First-principles data

Task: estimate the RPBE result for Co3SeSn2S (R3m).
Answer: density of electronic states g(E) within roughly 0.2 eV on either side of the Fermi level 0.489 states/eV per atom, near-E_F spin polarization 43.44 % and maximum site-projected spin moment 0.303 μ_B